Simulation summary

formula & case & method & remark & ΔEf (vs. H₂(g)) [eV] & adsorption energy penalty vs. the clean surface (positive = weaker binding) [eV] \\
\hline
atomic H adsorbed on Si-terminated C54-TiSi2(111) precovered with 13.9 H per nm² & 1.36 nm² cell & r2SCAN+rVV10//rev-vdW-DF2 & the same calculation in rev-vdW-DF2 missed its lab check on clean surfaces; the surface itself rearranges; may include a further rebuilding of the surface & -0.23 & 0.08 \\